First-principles data

[GGA-PBE] CaF2-type CoSi₂: density of states within about 0.2 eV of the Fermi level = 0.339 states/eV per atom, mean Fermi velocity = 7.492 10⁵ m/s